| formula | case | method | remark | lower-bound estimate of the decadic logarithm of the uptake-rate ratio of TiN(100) to SiO2 at 150 °C | lower-bound estimate of the decadic logarithm of the uptake-rate ratio of TiN(100) to SiO2 at 250 °C | lower-bound estimate of the decadic logarithm of the uptake-rate ratio of TiN(100) to SiO2 at 350 °C | upper-bound log10 uptake-rate ratio TiN(100)/SiO2 at 150 °C | upper-bound log10 uptake-rate ratio TiN(100)/SiO2 at 250 °C | upper-bound log10 uptake-rate ratio TiN(100)/SiO2 at 350 °C |
|---|---|---|---|---|---|---|---|---|---|
| bare TiN(100) versus amorphous SiO2 with 4.1 OH per nm² | initial uptake of Mo(C6H6)2 with no inhibitor, precursor partial pressure 10 Pa | transition-state theory on optB88-vdW//r²SCAN+rVV10 (no better than guessing on published processes) | r2SCAN+rVV10 missed its lab check on sticking probabilities; first steps on ideal surfaces, not a film's selectivity; one patch of a glass that a learned potential made; the limits are for a further step that takes 1 s or no time; the slab has a lower form; this approach missed its lab check on selectivity; uptake on SiO2 may be too low | -7.0 | -6.0 | -5.0 | -3.7 | -0.2 | 2.1 |